N_O in a-InGaZnO4, at an O site originally bonded to Zn at 1.91 Å, In at 2.09 Å, In at 2.18 Å, In at 2.27 Å | r2SCAN (remark: a learned potential made the glass; not checked against measurements, and a related check on crystals missed; a single hole may be bound too weakly; one site in one model; the holes would rather be in the valence band) | effective correlation energy U_eff 0.85 eV